r²SCAN gives Nb15TcC16 (space group Im-3m) a density of states at the Fermi energy of 0.32 per eV per atom. r²SCAN+rVV10 predicts that CaAl2Si2-type BaCd2As2 has an atomic volume of 27.2 Å^3/atom. r²SCAN+rVV10 predicts that MoOF4 (space group I4) has a bulk modulus of 20 GPa. r²SCAN+rVV10 gives InGaTe3 (space group Cc) a calculated density of 5.59 g cm⁻³, an E_compound − E_competing phases of 8 meV atom⁻¹ and a cohesive energy (E_coh) of 3.01 eV atom⁻¹. r²SCAN gives monoclinic Cr8MnNi3 (space group No. 12) a formation energy of 0.01 eV atom⁻¹. r²SCAN gives cubic YCo2Ga (space group No. 225) a total magnetic moment per atom of 0.00 μB per atom. G₀W₀@r²SCAN (with r²SCAN's spin-orbit coupling added) gives Ge4TeSe3 (space group R3m) a calculated spin-orbit-corrected G0W0 minimum direct gap of 0.36 eV and a calculated Eg,dir − Eg (G0W0+SOC) of 0.06 eV. r²SCAN gives rhombohedral Ac4Sb3F3 (space group No. 166) an atomic volume of 28.5 Å^3/atom. r²SCAN predicts that the (010) surface of orthorhombic ScHf2Ge3 (space group No. 62) has a surface energy per unit area of 1.31 J/m^2. r²SCAN predicts that monoclinic RbCuGaAlS4 (space group No. 15) has a calculated energy band gap of 1.98 eV. derived from HSE06, and from the study of self-trapping (r²SCAN+rVV10, with the carrier's self-interaction removed) predicts that monoclinic SrO2·8H2O (space group No. 13) has a calculated band gap minus the self-trapped hole level depth of 2.06 eV. r²SCAN+U+rVV10 predicts that monoclinic YAgP2S6 (space group No. 9) has an atomic volume of 22.7 Å^3/atom. r²SCAN+rVV10 gives monoclinic InHf2S4 (space group No. 10) an atomic volume of 24.1 Å^3/atom. r²SCAN gives TiSn6O8 (space group F-43m) a bulk modulus of 34 GPa. r²SCAN gives the (001) surface of tetragonal TiPt2Cd (space group No. 139) a surface energy per unit area of 1.63 J/m^2. r²SCAN gives Co8N (space group Fm-3m) a total magnetic moment per atom of 1.49 μB per atom. r²SCAN gives tetragonal Sc3In(AsO4)4 (space group No. 115) a calculated density of 4.78 g cm⁻³, an E_compound − E_competing phases of 8 meV atom⁻¹ and a cohesive energy (E_coh) of 5.22 eV atom⁻¹. r²SCAN gives rhombohedral SrGeF6 (space group No. 148) a formation energy of -3.30 eV atom⁻¹. DD-RSH-CAM predicts that monoclinic SbO(SO4)F (space group No. 14) has a calculated electronic band gap from the dielectric-dependent range-separated hybrid DD-RSH-CAM of 5.83 eV. r²SCAN+rVV10 gives orthorhombic Y5Rh2Te2 (space group No. 64) (remark: the magnetic order is undecided) a largest site-resolved magnetic moment of 0.07 μB, a μ0M of 0.05 T and an abs(P(EF)) of 18 %. r²SCAN gives the (10-1) surface of monoclinic Ti2Co2AlSi (space group No. 11) a surface energy per unit area of 2.04 J/m^2. r²SCAN gives Y13Hf16N30 (space group P-3m1) a bulk modulus of 222 GPa. r²SCAN gives monoclinic TaMoC (space group No. 12) a calculated density of 12.16 g cm⁻³, an E_compound − E_competing phases of 54 meV atom⁻¹, a cohesive energy (E_coh) of 7.48 eV atom⁻¹ and a density of states at the Fermi energy of 0.37 per eV per atom. HSE06 with spin-orbit coupling where it matters, averaged at 300 K, over all directions gives tetragonal BaAgTeF (space group No. 129) an average hole effective mass (HSE06) of 0.58 m_e.